Calculated properties

tetragonal Mn₄SiO₆ (I4̄) was studied in r²SCAN+U, where its max. atomic moment equals 4.06 μB, its magnetization equals 0.00 T and its energy by which FM order is favored over the best competing order equals -101 meV per magnetic atom.

Within r²SCAN, monoclinic GdB₃O₆ (P2₁) (remark: the magnetic order is undecided) is found to have a max. atomic moment of 6.88 μB, a magnetization of 0.96 T and an energy by which FM order is favored over the best competing order of 0.0 meV per magnetic atom.

hexagonal Fe₇C₃ (P6₃mc) was studied in r²SCAN, where its max. atomic moment equals 2.41 μB, its magnetization equals 1.90 T, its absolute value of the spin polarization at E_F equals 51 % and its energy by which FM order is favored over the best competing order equals 58 meV per magnetic atom.

tetragonal TiMn₄O₆ (I4̄) was studied in r²SCAN+U, where its max. atomic moment equals 4.04 μB, its magnetization equals 0.00 T and its energy by which FM order is favored over the best competing order equals -83 meV per magnetic atom.

Within GGA-PBE, CrRh6ZnC (F-43m) is found to have a max. atomic moment of 2.61 μB, a magnetization of 0.18 T, an absolute value of the spin polarization at E_F of 19 % and an energy by which FM order is favored over the best competing order of 129 meV per magnetic atom.

Within r²SCAN+U, monoclinic RuCo₂Li₃O₆ (C2/m) (remark: the magnetic order is undecided) is found to have a max. atomic moment of 2.54 μB, a magnetization of 0.00 T and an energy by which FM order is favored over the best competing order of -31 meV per magnetic atom.

Within r²SCAN, orthorhombic UBeN₂ (Cmcm) is found to have a max. atomic moment of 1.47 μB, a magnetization of 0.00 T, an absolute value of the spin polarization at E_F of 0.0 % and an energy by which FM order is favored over the best competing order of -20 meV per magnetic atom.

Within r²SCAN+U, triclinic Co₅F₁₂ (P1̄) (remark: the magnetic order is undecided) is found to have a max. atomic moment of 3.09 μB, a magnetization of 0.49 T, an absolute value of the spin polarization at E_F of 100 % and an energy by which FM order is favored over the best competing order of -27 meV per magnetic atom.